According to r2SCAN meta-GGA, an O atom (neighbours Ga at 1.90 Å (which has 5 O), Ga at 2.00 Å (5 O), Ga at 2.09 Å (5 O), Ga at 2.16 Å (4 O); 2.52 Å from the defect) at an O vacancy holding one H (charge 0; as H on metal; the missing O was bonded to 3 Ga; nearest metals Ga at 1.9 Å, Ga at 2.0 Å, Ga at 2.4 Å, Ga at 3.4 Å and Ga at 3.6 Å) in am-Ga₂O₃ (remark: a learned potential made the glass; it may ionize in a larger cell; this form is never the stable one in HSE06) has a net s spin on the atom (in its PAW sphere) of 0.008 electrons and a net p spin on the atom (in its PAW sphere) of 0.038 electrons.
According to HSE06 hybrid DFT, a single Pt atom adsorbed on a suspended 2H-MoS₂ monolayer (remark: a charge is only barely stable; such values missed their lab check) has a transition level above valence band (+1/0) of 0.00 eV, a transition level below conduction band (+1/0) of 2.22 eV and a transition level relative to the vacuum level (+1/0) of -6.37 eV.
At the rev-vdW-DF2 level, an ordered monolayer of the phosphonic acid C18H39O3P (R-PO(OH)2 → RPO3H* + H*, R = octadecyl, H* on a surface anion) on bare monoclinic ZrO2(-111) (2.25 molecules per nm², 1 per cell) (remark: this kind of calculation missed its lab check; such tilts were far too large; protons moved, so the layer isn't quite the equation's product) shows a tilt of the tails from the surface normal of 67 degrees.
According to DFT (PBEsol), the band of the symmetric C-H stretch of CH3 bonded to N (2 modes per cell) at the reacting site after the step SiMe3(NMe2) → SiMe3* + NMe2* on adsorbate-free Si(100) with tilted dimers in a p(2×2) arrangement (1.2 nm² cell) (remark: not checked against measurements; the product may have lower forms; rough, from few k-points) has an infrared intensity (per cell, summed over both in-plane directions) of 480 km/mol.
At the LAK on r²SCAN geometries level, SiGe (F-43m) with P replacing 3.7% of the Ge atoms (8.7×10²⁰ cm⁻³) (ordered alloy, periodic array of neutral dopants, at the undoped r2SCAN lattice, no spin-orbit coupling) (remark: not checked against measurements) shows a number of free electrons per dopant of 1.
At the ωB97M-V//ωB97X-D3(BJ) level, the Cl-loss channel forming SeO₂Cl⁻ in DEA to gaseous SeO₂Cl₂ (remark: not checked against measurements) shows a thermochemical threshold energy at 0 K of -2.53 eV.
According to RPBE at r²SCAN's lattice, the (Al_Si + Oᵢ) complex in 4H-SiC (4H polytype, charge -1, Cs symmetry) has a bond length O-C (at the defect) of 1.423 Å.
According to r²SCAN+SOC, the Sr-Ag compound SrAg (Pnma) (r2SCAN structure, axes b < c < a) has a product ρλ of resistivity and mean free path (constant mean free path, along a) of 20.7 ×10⁻¹⁶ Ω m², a product ρλ of resistivity and mean free path (constant mean free path, along b) of 18.0 ×10⁻¹⁶ Ω m², a product ρλ of resistivity and mean free path (constant mean free path, along c) of 31.7 ×10⁻¹⁶ Ω m² and a product ρλ of resistivity and mean free path (constant mean free path, from the conductivity's mean over directions) of 22.1 ×10⁻¹⁶ Ω m².
According to r²SCAN with semicore states, an O atom (bonded to 3 In at 2.02 to 2.11 Å) in melt-quenched amorphous InGaZnO₄ (quench rate 270 K/ps) (defect-free, quenched sample 6) (remark: such values missed their lab check; a learned potential made the glass) has a quadrupole coupling C_Q of ¹⁷O of 4.61 MHz.
According to harmonic transition-state theory on rev-vdW-DF2, the reaction Al(iPr-amd)(CH3)2* → Al(CH3)2* + iPr-amd* on Al-terminated θ-CuAl2(001) (iPr-amd: N,N'-diisopropylacetamidinate) (remark: this method missed its lab check on barriers) has a log10 of the forward rate constant in s⁻¹ (200 °C) of 10.8, a log10 of the forward rate constant in s⁻¹ (300 °C) of 11.4, a log10 of the forward rate constant in s⁻¹ (400 °C) of 11.8, a log10 of the backward rate constant in s⁻¹ (300 °C, per site at unit coverages) of 8.4 and a log10 of the reaction probability per collision from the gas (300 °C) of -2.2.
According to optB88-vdW//r²SCAN+rVV10, Mo(C6H6)2 adsorbed on amorphous HfO2 with 6.7 OH per nm² (1.19 nm² cell) (remark: not checked against measurements; a structure isn't fully relaxed; one patch of a glass that a learned potential made) has a molecular adsorption energy (negative if bound) of -1.24 eV.
According to r²SCAN+rVV10//rev-vdW-DF2, the elementary step CH₂CCCHCHC* + * → CHCCCHCHC* + H* on Rh(211) (remark: not checked against measurements; the slab's lower magnetic state isn't used) has a reaction energy (each species adsorbed separately) of -0.08 eV.